DFT (PBEsol) run on polar orthorhombic (Pca21) HfO2 with Al on 6.25% of the cation sites and compensating vacancies on 1.56% of the O sites, coherently strained (001) film, +1% biaxial, disorder represented by one Hf30Al2O63 quasirandom cell, single ferroelectric domain, 1-axis long, 3-axis parallel to the fluorite-referenced polarization (remark: not checked against measurements) finished: elastic tensor component C44 = 72 GPa, elastic tensor component C55 = 55 GPa, elastic tensor component C66 = 93 GPa